- isolated Na atom on a single MoSe2 layer: GGA-PBEsol (remark: the same calculation in r2SCAN+rVV10 missed its lab check on metal adatoms) adatom adsorption energy, E_ads = E(slab+atom) − E(slab) − E(atom) -0.932 eV
- a single Mg adatom on Pd(100): GGA-PBEsol (remark: the same calculation in r2SCAN+rVV10 missed its lab check on metal adatoms) adatom adsorption energy, E_ads = E(slab+atom) − E(slab) − E(atom) -3.363 eV